Sn-doped, O-deficient polar orthorhombic Pca2_1 Hf$_{0.5}$Zr$_{0.5}$O$_2$ with Sn on 6.25% of cation sites and uncompensated vacancies on 3.12% of O sites, stress-free, single Hf$_{15}$Zr$_{15}$Sn$_2$O$_{62}$ special quasirandom structure, collective polarization reversal through the nonpolar tetragonal intermediate by r²SCAN (remark: the same calculation in r2SCAN+rVV10 missed its lab check; the tetragonal structure is distorted; real films switch at far lower fields) => intrinsic coercive field from the path's steepest slope (forward) 10.8 MV/cm, intrinsic coercive field from the path's steepest slope (backward) 3.9 MV/cm
polar orthorhombic (Pca21) Hf0.5Zr0.5O2 with Al on 6.25% of the cation sites and compensating vacancies on 1.56% of the O sites, (111) film at 0% biaxial strain, one quasi-random Hf15Zr15Al2O63 cell, uniform polarization reversal with oxygen crossing the cation planes, through Pbcm by DFT-LDA (remark: the same calculation in r2SCAN+rVV10 missed its lab check; real films switch at far lower fields) => intrinsic coercive field from the path's steepest slope (forward) 18.4 MV/cm, intrinsic coercive field from the path's steepest slope (backward) 17.2 MV/cm
polar orthorhombic HfO$_2$ whose cation sites are 6.25% Al and 6.25% Y, with 3.12% of the O sites vacant to compensate, zero external stress, one special quasi-random Hf$_{28}$Al$_2$Y$_2$O$_{62}$ cell, domain-wall-free switching with interchange of the spacer and polar layers by GGA-PBEsol (remark: the same calculation in r2SCAN+rVV10 missed its lab check; the polar phase is strongly distorted; real films switch at far lower fields) => intrinsic coercive field from the path's steepest slope (forward) 6.7 MV/cm, intrinsic coercive field from the path's steepest slope (backward) 4.1 MV/cm
Pca2₁ ZrO$_2$ with 12.5% Fe on cation sites, compensated by vacancies on 3.12% of O sites, zero stress, single Zr$_{28}$Fe$_4$O$_{62}$ SQS, homogeneous polarization switching via Pbcm, O ions crossing the cation planes by r²SCAN (remark: the same calculation in r2SCAN+rVV10 missed its lab check; includes an atom's hop to another site; an electronic state is unsure; real films switch at far lower fields) => intrinsic coercive field from the path's steepest slope (forward) 14.6 MV/cm, intrinsic coercive field from the path's steepest slope (backward) 11.9 MV/cm
polar orthorhombic (Pca21) Hf0.5Zr0.5O2 with Sc on 6.25% of the cation sites, compensating vacancies on 1.56% of the O sites and uncompensated vacancies on 3.12% of the O sites, stress-free, one quasi-random Hf15Zr15Sc2O61 cell, uniform polarization reversal through the tetragonal structure by GGA-PBEsol (remark: the same calculation in r2SCAN+rVV10 missed its lab check; real films switch at far lower fields) => intrinsic coercive field from the path's steepest slope (forward) 10.4 MV/cm, intrinsic coercive field from the path's steepest slope (backward) 9.7 MV/cm
polar orthorhombic HfO$_2$ (space group Pca2_1) with 3.12% of the cations replaced by Gd and 3.12% by Nb, stress-free, single Hf$_{30}$GdNbO$_{64}$ special quasirandom structure, collective polarization reversal through the nonpolar tetragonal intermediate by r²SCAN (remark: the same calculation in r2SCAN+rVV10 missed its lab check; real films switch at far lower fields) => intrinsic coercive field from the path's steepest slope (forward) 16.7 MV/cm, intrinsic coercive field from the path's steepest slope (backward) 15.9 MV/cm
polar orthorhombic (Pca21) ZrO2 with Gd on 3.12% of the cation sites, Ga on 3.12% of the cation sites and compensating vacancies on 1.56% of the O sites, stress-free, one quasi-random Zr30GdGaO63 cell, uniform polarization reversal with oxygen crossing the cation planes, through Pbcm by r²SCAN (remark: the same calculation in r2SCAN+rVV10 missed its lab check; real films switch at far lower fields) => intrinsic coercive field from the path's steepest slope (forward) 13.9 MV/cm, intrinsic coercive field from the path's steepest slope (backward) 13.3 MV/cm
polar orthorhombic (Pca21) HfO2 with Ca on 6.25% of the cation sites and Mo on 6.25% of the cation sites, stress-free, one quasi-random Hf28Ca2Mo2O64 cell, uniform polarization reversal with oxygen crossing the cation planes, through Pbcm by DFT-LDA (remark: the same calculation in r2SCAN+rVV10 missed its lab check; real films switch at far lower fields) => intrinsic coercive field from the path's steepest slope (forward) 18.2 MV/cm, intrinsic coercive field from the path's steepest slope (backward) 18.0 MV/cm
Pca2₁ ZrO$_2$ with 12.5% Sb on cation sites, compensated by vacancies on 3.12% of O sites, zero external stress, one special quasi-random Zr$_{28}$Sb$_4$O$_{62}$ cell, domain-wall-free switching with interchange of the spacer and polar layers by r²SCAN (remark: the same calculation in r2SCAN+rVV10 missed its lab check; real films switch at far lower fields) => intrinsic coercive field from the path's steepest slope (forward) 7.7 MV/cm, intrinsic coercive field from the path's steepest slope (backward) 2.4 MV/cm
Pca2₁ Hf$_{0.5}$Zr$_{0.5}$O$_2$ with 6.25% Ga on cation sites, compensated by vacancies on 1.56% of O sites, zero external stress, one special quasi-random Hf$_{15}$Zr$_{15}$Ga$_2$O$_{63}$ cell, domain-wall-free switching with interchange of the spacer and polar layers by r²SCAN (remark: the same calculation in r2SCAN+rVV10 missed its lab check; real films switch at far lower fields) => intrinsic coercive field from the path's steepest slope (forward) 8.7 MV/cm, intrinsic coercive field from the path's steepest slope (backward) 6.1 MV/cm
calcium- and tantalum-codoped wurtzite AlN, with 25% and 12.5% of cation sites occupied, respectively, fully relaxed, one Al$_{30}$Ca$_{12}$Ta$_6$N$_{48}$ SQS, uniform switching through the layered hexagonal (P6_3/mmc) structure by DFT-LDA (remark: the same calculation in r2SCAN+rVV10 missed its lab check; real films switch at far lower fields) => intrinsic coercive field from the path's steepest slope (forward) 16.3 MV/cm, intrinsic coercive field from the path's steepest slope (backward) 12.4 MV/cm
Pca2₁ ZrO$_2$ with 3.12% Zn on cation sites, compensated by vacancies on 1.56% of O sites, stress-free, single Zr$_{31}$ZnO$_{63}$ special quasirandom structure, collective polarization reversal through the nonpolar tetragonal intermediate by r²SCAN+rVV10 (remark: this method missed its lab check; real films switch at far lower fields) => intrinsic coercive field from the path's steepest slope (forward) 8.3 MV/cm, intrinsic coercive field from the path's steepest slope (backward) 6.6 MV/cm